Q: What does PET-OMAD-S+D3(BJ) (machine-learned potential) give for CdZnO2 in P3m1 ((0001) biaxial strain, ε = -1.5%)?
A: The cell volume per atom is 13.3 A^3/atom.

Task: estimate the PBEsol result for Fe2Co in I4/mmm (remark: not the ground state).
Answer: cell volume per atom 10.5 A^3/atom

Q: What does PBEsol give for CuBiS2 in Amm2?
A: The electronic density of states near the Fermi level (within about 0.2 eV) is 0.268 states/eV per atom and the average band velocity magnitude at EF is 4.424 10⁵ m/s.

Q: What does PBE give for TiMnPb2Si2 in C2/m?
A: The net magnetization is 0.57 μB/atom.

Q: What does r2SCAN+rVV10 give for α-tin monoxide in P4/nmm ((001) plane strained biaxially by +3%, remaining dimensions unchanged)?
A: The calculated lowest direct bandgap is 2.169 eV.
Measurements on unstrained SnO (P4/nmm) find a smallest direct gap of 2.27 eV.

Q: What does PET-OMat-S (machine-learned potential) give for Sn2GeSi in P-4m2 ((001) biaxial strain, ε = -1.5%)?
A: The lowest optical-branch frequency at the BZ center (negative for an imaginary mode) is 53.16 cm-1.

Task: estimate the MEAM (force field) result for Ni2Al in P-3m1 (+2% biaxial strain in the (11-20) plane) (remark: doubtful: this method may have relaxed the cell to another structure than the given one).
Answer: strain energy per atom 7.208 meV per atom and average in-plane stress (tensile positive) 4.185 GPa

Q: What does rigid-ion Morse (force field) give for Ti2ZrSnO8 in I-4 (uniaxial strain ε = +1.2% along [001])?
A: The cell volume per atom is 11.2 A^3/atom.